Calculated properties

Within B2GP-PLYP-D3(BJ)//ωB97X-D3(BJ), gas-phase negative ion formation via e⁻ + OsF₃ → OsF₂ + F⁻ (remark: not checked against measurements) is found to have a thermochemical threshold energy at 0 K of 0.38 eV. Within PBEsol ΔSCF on r2SCAN+rVV10 geometries, a C atom (in C13H17Hf; bonded to H, 2 C and Hf; one of 8 alike) of the adsorbed product of the step O-H* + Hf(MeCp)2Me(OMe) → O-Hf(MeCp)2Me* + MeOH on hydroxylated monoclinic HfO2(-111), with 2.3 terminal OH and 2.3 bridging OH per nm² (coverage 0.76 per nm²) (remark: its lab check passed, but had no case like this; the product may have lower forms) is found to have a core-level C 1s binding energy (from the vacuum level of the adsorbate-free surface, calibrated to one measured line) of 289.54 eV. Within HSE06 + Boltzmann transport with a constant mean free path, LaRhIn₅ [P4/mmm] (geometry optimized at the r²SCAN level) (remark: the same calculation in r2SCAN missed its lab check) is found to have an apparent carrier density from the size of the mean Hall coefficient at 295 K of 3.80 ×10²² cm⁻³ and a Hall mobility at 295 K per nm of mean free path of 0.856 cm²/(V s). Within rev-vdW-DF2, a layer of surface-bound CN on a (110) slab of tetragonal MoSi₂ terminated by both Mo and Si atoms (surface cell area 1.25 nm²) (remark: the surface itself rearranges) is found to have a work function (11.2 per nm²) of 8.84 eV, a mean Bader charge per adsorbate (11.2 per nm²) of -0.72 e, a work function (12.0 per nm²) of 9.03 eV, a mean Bader charge per adsorbate (12.0 per nm²) of -0.70 e, a work function (12.8 per nm²) of 9.14 eV and a mean Bader charge per adsorbate (12.8 per nm²) of -0.66 e. Within r2SCAN+rVV10, the reaction Si-CH3 + CH3OH → Si-OCH3 + CH4 of one molecule with one Si-CH3 bond in amorphous hydrogenated silicon carbonitride (a-SiCN:H) containing 39 at.% hydrogen (Si₃₆N₂₂C₂₈H₅₄ model) (at one 1.87 Å bond picked as typical, with the attacked Si bonded to 1 H and 3 C, and the leaving C to 3 H and 1 Si at angles of 105°, 113° and 114° to the bond, before the molecule comes) (remark: the glass is a bond-switching model) is found to have a Bader charge of the attacked Si of 2.74 e and a Bader charge of the leaving C of -0.72 e. Within binary-encounter-Bethe (BEB) theory on Hartree-Fock orbitals with an ωB97M-V threshold, gaseous Bi(OMe) (name: methoxobismuth) (remark: not checked against measurements) is found to have a total electron-impact ionization cross section at 8 eV of 0.0585 Å², a total electron-impact ionization cross section at 10 eV of 0.677 Å², a total electron-impact ionization cross section at 12 eV of 1.38 Å², a total electron-impact ionization cross section at 15 eV of 2.57 Å², a total electron-impact ionization cross section at 20 eV of 4.48 Å² and a total electron-impact ionization cross section at 30 eV of 7.07 Å². the gas-phase oxygen transfer Ir(MeCp) + N2O → IrO(MeCp) + N2 was studied in PBE0-D3(BJ)//ωB97X-D3(BJ) (remark: the same calculation in ωB97M-V missed its lab check on activation energies; strong spin-orbit coupling is left out), where its activation enthalpy at 298 K (from separated reactants, triplet path) equals -119.9 kJ/mol. boron segregated at the Mo(110)∥TiN(001) coincidence interface (one solute atom per 0.84 nm², with TiN strained -1.9% and -4.1% to fit a 12:10 surface-cell match at 26.2° rotation) was studied in r²SCAN (remark: this method missed its lab check; an idealized interface, with no sites tried inside the TiN; the fracture surfaces are metastable), where its Rice-Wang change in the work of separation per solute atom (negative if embrittling) (solute on the Mo fracture surface) equals 1.07 eV and its change in the work of separation per area (solute on the Mo fracture surface) equals 0.20 J/m². Ca-substituted perovskite BaZrO₃ (1 Ca on Ba sites per 8 formula units) (under stress-free conditions) was studied in PBEsol (remark: not checked against measurements), where its energy relative to 0.875 perovskite BaZrO3 + 0.125 perovskite CaZrO3 equals 85.4 meV per formula unit. MoOCl₄(a) → MoOCl₃(a) + Cl(a) on the Mo(110) surface with a preadsorbed zinc density of 14.3 atoms/nm² (surface cell area 1.12 nm²) was studied in rev-vdW-DF2 (remark: this method missed its lab check on clean surfaces' barriers; DFT didn't follow the whole path), where its activation barrier from the adsorbed reactant equals 0.43 eV and its energy of the transition state relative to the gas-phase reactant equals -2.05 eV. Within RPBE on r2SCAN geometries, one impact of a neutral 50 eV Ar atom on initially bare Cu(111), after adding 9.1 Cl per nm² (incident along the normal, aimed at a point 0.1 Å from the middle of the widest gap between the top atoms, on a line that passes 0.09 Å from Cu 0.5 Å below the top and 1.39 Å from Cu 2.5 Å below the top, slab at 0 K, at the moment of the greatest force on the projectile) (remark: not checked against measurements; the pseudopotentials make the closest collision's repulsion too high; one trajectory, not a mean) is found to have a potential energy (relative to the slab at rest and the projectile far away) of 33.46 eV. The P_N defect in α-Si₃N₄ (substitutional on Wyckoff letter c (multiplicity 6), silicon coordination number 3, mean neighbour distance 1.73 Å) was studied in DD-RSH-CAM, where its transition level above valence band (+2/+1) equals 1.24 eV, its transition level below conduction band (+2/+1) equals 6.01 eV, its transition level above valence band (+1/0) equals 1.63 eV, its transition level below conduction band (+1/0) equals 5.62 eV, its transition level above valence band (0/-2) equals 5.68 eV and its transition level below conduction band (0/-2) equals 1.58 eV.